{"compound": "CaGaC3", "space_group": "P6/mmm", "method": "r2SCAN, from the optical spectrum", "free-carrier plasma frequency ωp [eV]": 3.89}
{"compound": "SrAgP", "space_group": "P63/mmc", "method": "r2SCAN+rVV10", "electron DOS mass [m0]": 2.143, "electron effective mass in the lightest direction [m0]": 0.40, "effective electron mass mn* in the direction of largest mass [m0]": 1.917, "interband spacing to the next-higher band at the electron band edge [eV]": 0.11, "m*_DOS,h [m0]": 0.392, "hole effective mass in the lightest direction [m0]": 0.14}